Computed values

Q: What does phonons alone in r2SCAN, at 300 K give for cubic Ho1 Zn1 (Pm-3m, #221)?
A: The mean free path of electrons at 300 K in r2SCAN is 2.7 nm.

Task: estimate the phonons alone in r2SCAN, at 300 K result for hexagonal B2 Hf2 Sn1 (P63/mmc, #194).
Answer: mean free path of electrons at 300 K in r2SCAN 21.2 nm

Q: What does phonons alone in r2SCAN, at 300 K give for tetragonal Mg2 Rh4 Sn1 Tl1 (P4/mmm, #123)?
A: The mean free path of electrons at 300 K in r2SCAN is 55.0 nm.

Q: What does phonons alone in r2SCAN, at 300 K give for cubic Ag1 Bi1 Pd2 (Fm-3m, #225)?
A: The mean free path of electrons at 300 K in r2SCAN is 5.7 nm.

Q: What does phonons alone in r2SCAN, at 300 K give for orthorhombic Au1 Li1 Na1 (Imma, #74)?
A: The mean free path of electrons at 300 K in r2SCAN is 17.4 nm.

Q: What does phonons alone in r2SCAN, at 300 K give for cubic Lu2 Pd1 Rh1 (Fm-3m, #225)?
A: The mean free path of electrons at 300 K in r2SCAN is 16.6 nm.

Q: What does phonons alone in r2SCAN, at 300 K give for Hf2InC MAX phase (P63/mmc)?
A: The mean free path of electrons at 300 K in r2SCAN is 16.6 nm.

Q: What does phonons alone in r2SCAN, at 300 K give for cubic Laves phase SrPd2 (Fd-3m, #227)?
A: The mean free path of electrons at 300 K in r2SCAN is 22.8 nm.

Q: What does phonons alone in r2SCAN, at 300 K give for tetragonal B2 C1 Pd2 Y1 (I4/mmm, #139)?
A: The mean free path of electrons at 300 K in r2SCAN is 2.4 nm.

Task: estimate the phonons alone in r2SCAN, at 300 K result for trigonal Li2 Pd1 (P-3m1, #164).
Answer: mean free path of electrons at 300 K in r2SCAN 23.4 nm

Task: estimate the phonons alone in r2SCAN, at 300 K result for orthorhombic Al2 Cu7 Sn1 (Amm2, #38).
Answer: mean free path of electrons at 300 K in r2SCAN 16.2 nm

Task: estimate the phonons alone in r2SCAN, at 300 K result for tetragonal B4 Mo1 Ru1 Ti4 (P4/m, #83).
Answer: mean free path of electrons at 300 K in r2SCAN 14.6 nm

Task: estimate the phonons alone in r2SCAN, at 300 K result for cubic Li1 Pd2 Sn1 (Fm-3m, #225).
Answer: mean free path of electrons at 300 K in r2SCAN 11.2 nm

Q: What does phonons alone in r2SCAN, at 300 K give for cubic Cu1 Li1 Sb1 (F-43m, #216)?
A: The mean free path of electrons at 300 K in r2SCAN is 13.3 nm.

Task: estimate the phonons alone in r2SCAN, at 300 K result for tetragonal Ir1 P1 Rb1 (P4/nmm, #129).
Answer: mean free path of electrons at 300 K in r2SCAN 13.7 nm

Task: estimate the phonons alone in r2SCAN, at 300 K result for Y2B3H (R-3m).
Answer: mean free path of electrons at 300 K in r2SCAN 6.8 nm